1. Al₂N₄Sr₃ (No. 52): DFT-r2SCAN heat capacity per unit mass at 300 K 0.473 J g⁻¹ K⁻¹
2. MoO3 (P63): DFT-r2SCAN (remark: signs depend on the cell's orientation) ionic part of the EO coefficient r33 -17.3 pm/V, ionic part of the EO coefficient r51 -9.73 pm/V, ionic part of the EO coefficient r13 -7.69 pm/V, ionic part of the EO coefficient r41 -0.94 pm/V